crystal, system, method, remark, result
gaseous InH2F, name: fluorodihydridoindium, binary-encounter-Bethe (BEB) theory on Hartree-Fock orbitals with an ωB97M-V threshold, not checked against measurements, peak electron-impact TICS 5.48 Å²; incident electron energy at maximum ionization cross section 94 eV
gaseous dmae, name: 2-dimethylaminoethoxyl radical, binary-encounter-Bethe (BEB) theory on Hartree-Fock orbitals with an ωB97M-V threshold, -, peak electron-impact TICS 13.6 Å²